Hg4ZnSe5 in R3m | PBE | volume: 29.2 Å³ per atom
KRb2AgCr2O8 in P-3m1, No. 164 | PBE | formation energy: -1.80 eV per atom
Zr2Br5Cl3 in P1, No. 1 | LDA | formation energy: -1.93 eV per atom
gold sesquioxide in Fdd2, No. 43, neutral H interstitial, 30-atom host supercell | PBEsol | theoretical widest gap near the Fermi level: 0.720 eV | theoretical gap between filled and empty levels: 0.000 eV
lead cadmium selenide (Pb3Cd2Se5) in C2/m, No. 12, (0 1 0) slab, d_slab = 9.0 Å | LDA | ionization potential: 4.91 eV
Mn2P in P-62m | PBE | density of states within about 0.4 eV of the Fermi level: 0.859 states/eV per atom | spin polarisation near the Fermi level: 27.19 % | largest spin moment on one atom: 2.604 μB [measured: ordered moment = 1.68 μB (hexagonal, for Mn, 4.2 K, Mn II site)]
aluminum gallium nitride (AlGaN2) in P-4m2, No. 115, (1 0 0) slab, d_slab = 11.0 Å | PBEsol | ionization potential: 5.68 eV
L1₂-ordered AgPd3 | EAM (force field) | volume: 15.2 Å³ per atom